{"formula": "bare Mo(110) surface", "case": "loss peak (mostly the umbrella of CH3 bonded to O) in the infrared difference spectrum (after less before, reacting groups only, field normal to the surface, 20 cm-1 line width) of the step OMe* + H* → MeOH (earlier: MeOH dissociates at a bond to H), supercell cross-section 1.1 nm²", "xc": "r²SCAN+rVV10", "remark": "not checked against measurements; the product may have lower forms", "infrared intensity lost (per cell, as that of one line of the same height) [km/mol]": 3.5}